First-principles data

PtRh4Ru5 in Pm, monoclinic, neutral Ru-site vacancy (V_{Ru}) (site 4 of 5), 40-site supercell, all Δμ = 0 relative to the elemental phases by HSE06 hybrid DFT (remark: doubtful: it includes the strain energy of another functional's geometry) -> ΔE_f 1.60 eV
Al3Ga3NAs5 in Pm, monoclinic, neutral Ga-on-Al antisite (Ga_{Al}) (next to 1 N), 24-site supercell, all Δμ = 0 relative to the elemental phases by r2SCAN-L (remark: doubtful: it includes the strain energy of another functional's geometry) -> ΔE_f 0.72 eV
VB2F8 in C2/m, monoclinic, neutral Li interstitial (Li_{i}), 33-site supercell, all Δμ = 0 relative to the elemental phases by rVV10 -> ΔE_f -0.70 eV
BiAcNa2Se4 in P2/m, monoclinic, neutral O interstitial (O_{i}), 32-site supercell, all Δμ = 0 relative to the elemental phases by r2SCAN+D3(BJ)-ATM -> ΔE_f -0.97 eV
AlCoSi in P2_1/m, monoclinic, neutral Co-on-Si antisite (Co_{Si}), 36-site supercell, all Δμ = 0 relative to the elemental phases by HSE06 hybrid DFT (remark: doubtful: it includes the strain energy of another functional's geometry) -> ΔE_f 1.70 eV
AlCo5NbTi in P4/mmm, tetragonal, neutral Al-site vacancy (V_{Al}), 32-site supercell, all Δμ = 0 relative to the elemental phases by r2SCAN meta-GGA -> ΔE_f 2.74 eV
PtNiSr3O6 in R-3c, rhombohedral, neutral Sr-site vacancy (V_{Sr}), 44-site supercell, all Δμ = 0 relative to the elemental phases by DFT (PBEsol) -> ΔE_f 6.10 eV
AlGaBP3 in Cm, monoclinic, neutral Ga-site vacancy (V_{Ga}) (site 2 of 2), 36-site supercell, all Δμ = 0 relative to the elemental phases by BLYP (remark: doubtful: it includes the strain energy of another functional's geometry) -> ΔE_f 3.26 eV
FeMn2Sr3O9 in P3m1, trigonal, neutral Mn-on-Sr antisite (Mn_{Sr}) (site 3 of 3), 45-site supercell, all Δμ = 0 relative to the elemental phases by r2SCAN meta-GGA -> ΔE_f 4.05 eV
Sn4Ru4Sr3 in I-42m, tetragonal, neutral Sn-site vacancy (V_{Sn}), 33-site supercell, all Δμ = 0 relative to the elemental phases by r2SCAN+SOC (remark: doubtful: it includes the strain energy of another functional's geometry) -> ΔE_f 3.02 eV
AlGa2Sc2 in P4/mbm, tetragonal, neutral Al-on-Sc antisite (Al_{Sc}), 30-site supercell, all Δμ = 0 relative to the elemental phases by MS-B86bl (remark: doubtful: it includes the strain energy of another functional's geometry) -> ΔE_f 1.83 eV
AlHf4C2Se in P-6m2, hexagonal, neutral Se-site vacancy (V_{Se}), 32-site supercell, all Δμ = 0 relative to the elemental phases by DFT (PBEsol) -> ΔE_f 3.64 eV
Cd6Se5Te in Pmm2, neutral Te-on-Se antisite (site 2 of 3), 24-atom cell, from the pure elements by r2SCAN meta-GGA -> ΔE_f 0.50 eV
NbTaVC3 in P3m1, trigonal, neutral Ta-on-Nb antisite (Ta_{Nb}) (site 2 of 2), 48-site supercell, all Δμ = 0 relative to the elemental phases by PET-OMat-S (machine-learned potential) -> ΔE_f -0.25 eV
Li3ClI2 in Imm2, orthorhombic, neutral Ar interstitial (Ar_{i}), 30-site supercell, all Δμ = 0 relative to the elemental phases by r2SCAN+rVV10 (remark: doubtful: it includes the strain energy of another functional's geometry) -> ΔE_f 0.85 eV
MgK2Cl2I2 in I4/mmm, tetragonal, neutral Mg-site vacancy (V_{Mg}), 35-site supercell, all Δμ = 0 relative to the elemental phases by HSE06 hybrid DFT (remark: doubtful: it includes the strain energy of another functional's geometry) -> ΔE_f 6.28 eV